First-principles data

Calculations on the (111) surface of B2 YRh [Pm-3m] with DFT-LDA yield a work function Φ of 3.5 eV.
With HSE06 hybrid DFT, we obtain for Sr16Ge15NbO48 [Fm-3m] a calculated density of 6.22 g/cm3 and a ΔE vs. competing phases of 117 meV/atom.
Calculations on ZrReSi [Pnma] with r2SCAN meta-GGA yield a cell volume per atom of 16 Å3/atom.
With r2SCAN meta-GGA, we obtain for osmium dissolved at low concentration in OsPt15B16 [Cm] an enthalpy of solution of the dopant of 0.80 eV, a dopant ΔH_sol at saturation of 1.50 eV, a solute misfit volume ΔV of -1.0 Å3 and a solute-vacancy binding energy of -0.05 eV.
With r2SCAN meta-GGA, we obtain for the (213) surface of Mo5B3 [I4/mcm] a work function Φ of 4.4 eV.
Calculations on clinopyroxene CaCoGe2O6 with r2SCAN+U yield a calculated density of 4.72 g/cm3 and a ΔE vs. competing phases of -1 meV/atom.
Calculations on a (100) slab of BeCdSi2As4 [I-4] with HSE06, as a correction to r2SCAN yield an ionization potential from the HSE06 hybrid functional of 5.34 eV and an electron affinity (EA) from the HSE06 hybrid functional of 3.54 eV.
With HSE06 hybrid DFT, we obtain for Cs2LiLuCl6 [Fm-3m] a formation energy from the elements of -2.3 eV per atom.
With HSE06+D3, we obtain for ordered In0.875Ga0.125Sb3S6 [Cm] a theoretical band-gap energy of 2.0 eV.
Calculations on a (116) slab of HfPd4In3 [I4/mmm] with r2SCAN meta-GGA yield a γ_surf of 1.3 J m⁻².
With r2SCAN+U, we obtain for ZnNiW2O8 [P2/c] a cell volume per atom of 11 Å3/atom.
With r2SCAN meta-GGA, we obtain for CrAu7 [Fm-3m] a magnetization M of 0.6 Bohr magnetons per atom.
Calculations on a (01-15) slab of Y2NiIr3 [R-3m] (spin-unpolarized) with r2SCAN meta-GGA yield a work function Φ of 3.8 eV.
With the study of a defect (r2SCAN, against HSE06's band edges), we obtain for fluorine in an interstitial position in PbZrO3 [Pbam] a defect formation energy E_f (EF at midgap, most favorable chemical potentials) of 0.83 eV and a midgap interstitial formation energy E_form relative to the elemental phase of -2.34 eV.
With r2SCAN+rVV10, we obtain for the (111) surface of Cu3AsTe4 [I-42m] a γ_surf of 0.5 J m⁻².
With HSE06 hybrid DFT, we obtain for Bi24RhAs7S48 [P1] a theoretical direct band gap of 1.61 eV.